Simulation summary

| formula | symmetry | measured | method | theoretical smallest same-k valence-to-conduction gap with SOC [eV] |
|---|---|---|---|---|
| La4S4Te3 | C2/m, no. 12 | - | r2SCAN+rVV10 | 1.97 |
| PRhTe | Pbca, no. 61 | - | r²SCAN | 1.03 |
| LiCu2SbS4 | I-42m | - | r²SCAN | 0.39 |
| alpha-osmium tetraphosphide | - | OsP4 (h, triclinic, P-1): band gap 0.6 eV (powder, 450 to 500 K, thermal gap, twice the resistivity activation energy, resistivity vs temperature) | r²SCAN | 1.11 |
| AgHgI | Pm, no. 6 | - | r2SCAN+rVV10 | 0.74 |
| Cl3F6Sb | Cmce, no. 64 | - | r2SCAN+rVV10 | 2.27 |
| KNa2Sb | Fm-3m, no. 225 | band gap 1.0 eV (cubic, AlCu2Mn type, p-type) | r2SCAN+rVV10 | 1.32 |
| BaIO6V | P1, no. 1 | - | r²SCAN | 3.18 |
| InSnF4 | P-1 | - | r²SCAN | 2.64 |
| BrGaI | P1, no. 1 | - | r2SCAN+rVV10 | 2.17 |
| AcCO | C2/m, no. 12 | - | r²SCAN | 3.64 |
| Ac3K3S8Zr | R-3m, no. 166 | - | r2SCAN+rVV10 | 2.48 |
| KBi2Cl7 | P-1 | - | r2SCAN+rVV10 | 3.11 |
| BiFSr2 | Cmce, no. 64 | - | r2SCAN+rVV10 | 0.80 |
| As4Bi6O20Zn | P1, no. 1 | - | r²SCAN | 3.44 |
| F6HgLiRh | P-31c, no. 163 | - | r²SCAN | 1.85 |